Q: What does GGA-PBEsol give for As2 Cs1 O8 Ta1 (C2/m) (biaxial ε∥ = +0.5%, (010) plane)?
A: The electron effective mass m* is 0.97 m₀.

Q: What does GGA-PBEsol give for Li2KICl2 (I-42m) (on the lattice of Li2TlICl2)?
A: The electron effective mass m* is 0.42 m₀.

Task: estimate the r2SCAN meta-GGA result for Ag3 K1 Rb2 Sb2 (R-3m) (biaxial ε∥ = +2%, (10-10) plane).
Answer: electron effective mass m* 0.35 m₀

Task: estimate the SCAN+rVV10 result for Ga3N2P (Cmc21).
Answer: electron effective mass m* 0.16 m₀

Q: What does GGA-PBEsol give for B7 N1 P6 (I-4m2) (biaxially strained by +3% in the (001) plane, cell otherwise fixed)?
A: The electron effective mass m* is 0.33 m₀.

Q: What does HSE06 hybrid DFT give for Ge1 O4 Ti1 (I-4) (biaxial ε∥ = -0.75%, (001) plane)?
A: The electron effective mass m* is 2.16 m₀.

Task: estimate the DFT-LDA result for N (nitrogen) (P63/mmc) (biaxial ε∥ = -1%, (0001) plane).
Answer: electron effective mass m* 1.51 m₀

Q: What does r2SCAN meta-GGA give for Cs1 S2 Sc1 (P63/mmc)?
A: The electron effective mass m* is 0.58 m₀.

Q: What does GGA-PBEsol give for Cd2 S1 Se2 Zn1 (Cmc21)?
A: The electron effective mass m* is 0.09 m₀.

Q: What does LAK give for CsSnF3 (R3c) (on the lattice of CsPbF3) (remark: doubtful)?
A: The electron effective mass m* is 0.92 m₀.

Task: estimate the r2SCAN+D3(BJ) result for C6H6S6 (P21/c) (external pressure of 6 GPa).
Answer: electron effective mass m* 1.38 m₀

Q: What does r2SCAN meta-GGA give for Li4 P2 Zn1 (R-3m)?
A: The electron effective mass m* is 0.67 m₀.

Task: estimate the DFT-LDA result for Ge1 Li2 Se4 Sr1 (I-42m) (external pressure of 1 GPa).
Answer: electron effective mass m* 0.34 m₀

Task: estimate the r2SCAN meta-GGA result for Sr2Ag2MgO2Se2 (I4/mmm).
Answer: electron effective mass m* 0.23 m₀

Task: estimate the PBEsol+D3(BJ) result for GaAl4PAs4 (Imm2) (remark: doubtful).
Answer: electron effective mass m* 0.32 m₀

Task: estimate the r2SCAN meta-GGA result for Al2 Ga3 In2 N7 (R3m).
Answer: electron effective mass m* 0.17 m₀